Calculated properties

Compound	Case	Functional	Remark	⁷¹Ga quadrupole coupling C_Q (eQV_zz/h) [MHz]	Quadrupole asymmetry parameter η
amorphous multicomponent oxide with In, Ga and Zn cations in a mole ratio of 5:1:3	Ga atom (bonded to 4 O; 2.92 Å from the defect) at interstitial H (charge -1; as H on metal; nearest metals Zn at 1.7 Å, In at 1.9 Å, Zn at 2.5 Å, Ga at 2.9 Å and In at 3.2 Å)	DFT (r2SCAN)	such values missed their lab check; a learned potential made the glass; usually not the lowest form at this charge	9.4	0.12